Computed values

## oxygen vacancy near the SiO2/Si(111) interface, at a depth of 2.4 Å in amorphous SiO2 from interface 1, 2-fold coordinated by Si
HSE06 results
remark: one site in one model; its rebonding leaves an atom further out short of a bond
net spin polarization N↑ − N↓ in charge state +2: 0.00 μ_B
minimum Si–Si distance across the vacancy (q = +2): 5.42 angstrom